First-principles data

reaction cod* → cyclo[CH2CH2CHCHCH2CHCHCH]* + H* on Rh(211), cod: 1,5-cyclooctadiene | harmonic transition-state theory on RPBE//rev-vdW-DF2 | base-10 logarithm of the forward reaction rate constant in s⁻¹ at 200 °C: 7.5 | base-10 logarithm of the forward reaction rate constant in s⁻¹ at 300 °C: 8.4 | base-10 logarithm of the forward reaction rate constant in s⁻¹ at 400 °C: 9.0 | log10 of the reverse rate coefficient in s⁻¹ per surface site at 300 °C, for unit coverages of the reacting species: 6.2 | log10 of the reaction probability per incident gas molecule at 300 °C: -1.7